DFT-r2SCAN gives monoclinic Bi4 O7 in P21, no. 4 a theoretical density of 9.09 g/cm3 and an atomization energy per atom of 3.81 eV atom⁻¹.
DFT-r2SCAN gives cubic H4 Mn1 Ni3 in Pm-3m, no. 221 a theoretical density of 7.31 g/cm3, an E_hull (compound itself excluded from the hull) of 63 meV atom⁻¹, an atomization energy per atom of 3.36 eV atom⁻¹ and a DOS(EF) of 0.34 per eV per atom.
DFT-r2SCAN gives MnV2O6 in P42/mnm a theoretical density of 4.86 g/cm3, an E_hull (compound itself excluded from the hull) of 37 meV atom⁻¹, an atomization energy per atom of 5.72 eV atom⁻¹ and a DOS(EF) of 0.40 per eV per atom.
r2SCAN+rVV10 predicts that triclinic Cs2 S6 Si1 Ti1 in P-1, no. 2 has a theoretical density of 3.04 g/cm3, an E_hull (compound itself excluded from the hull) of 62 meV atom⁻¹ and an atomization energy per atom of 4.20 eV atom⁻¹.
DFT-PBE gives trigonal hafnium(IV) oxide (HfO2) in P-3m1, no. 164 (spin polarization neglected) a theoretical density of 6.67 g/cm3 and an atomization energy per atom of 7.45 eV atom⁻¹. Measurements on HfO2 (phase not stated) find a density of 10.2 g/cm³ and a cohesive energy of 7.98 eV per atom (atomization enthalpy at 298 K, from measured heats, thermochemical cycle).
DFT-r2SCAN gives tetragonal strontium cobaltate (SrCoO3) in P4/mbm, no. 127 a theoretical density of 5.72 g/cm3, an atomization energy per atom of 4.96 eV atom⁻¹ and a DOS(EF) of 0.27 per eV per atom. In the lab, SrCoO3 (perovskite, Pm-3m) shows a density of 5.605 g/cm³ (from unit-cell volume).
DFT-r2SCAN predicts that LaAuS2 in R-3m has a theoretical density of 5.33 g/cm3, an E_hull (compound itself excluded from the hull) of 91 meV atom⁻¹ and an atomization energy per atom of 4.84 eV atom⁻¹.
r2SCAN+rVV10 predicts that In2Se3 in R3m has a theoretical density of 5.68 g/cm3, an E_hull (compound itself excluded from the hull) of -27 meV atom⁻¹ and an atomization energy per atom of 3.36 eV atom⁻¹. When In2Se3 (orthorhombic) is measured, the density is 5.67 g/cm³. When In2Se3 (phase not stated) is measured, the cohesive energy is 3.05 eV per atom (heats of formation).